Ti₈Fe₆IrPt intermetallic (space group #139), biaxial ε∥ = -1%, (110) plane / HSE12s / density of states within about 0.4 eV of the Fermi level: 0.365 states/eV per atom
Rh₂MnSO₈ (space group #10) / GGA-PBEsol / density of states within about 0.4 eV of the Fermi level: 0.348 states/eV per atom / spin polarisation near the Fermi level: 2.24 % / largest spin moment on one atom: 1.439 μB